## amorphous phase of In-Ga-Zn-O with 2:1:3 cation stoichiometry, Zn atom (neighbours O at 1.98, 2.00, 2.17 and 2.18 Å; H at 1.67 Å; nearest metal Zn at 2.64 Å; 1.67 Å from the defect) at an O vacancy with one H 2.6 Å away (charge -1; as H on metal; the missing O was bonded to 3 In and 1 Zn; the metals nearest to the vacant site are In at 1.8 Å, Zn at 2.3 Å, In at 2.3 Å, In at 2.6 Å and Zn at 2.8 Å)
r²SCAN results
remark: not checked against measurements; a learned potential made the glass; it may ionize in a larger cell; metals trap two of the electrons, and in HSE06 such forms are almost never as stable as charge +1; without the cell's charged background, about 0.2 eV higher per unit of positive charge; with the core hole its sign may differ
Zn 1s binding energy shift without final-state effects, relative to the Zn average in the defect-free film: 0.33 eV
Zn 1s binding energy shift in the initial-state approximation, relative to the same atom without the defect: -0.27 eV

## a-InGaO (In:Ga = 2:1), In atom (bonded to 6 O at 2.02 to 2.27 Å), defect-free quenched configuration #6
HSE06 on r2SCAN geometries results
remark: such values missed their lab check, which had only other elements; a learned potential made the glass
QCC C_Q for In-115: -220 MHz

## Ca/Ti co-substituted wurtzite Al0.75Sc0.25N with cation-site fractions of 8.33% Ca and 8.33% Ti, fully relaxed Al28Sc12Ti4Ca4N48 supercell, one special quasi-random structure
r2SCAN+rVV10 results
Q_Bader(Sc), mean: 1.89 e

## N diffusion along the Σ5 (310)[001] symmetric tilt grain boundary in fcc Rh
PBEsol results
remark: the same calculation in r2SCAN missed its lab check
relative energy of substitutional N, referenced to the most stable N state there: 1.63 eV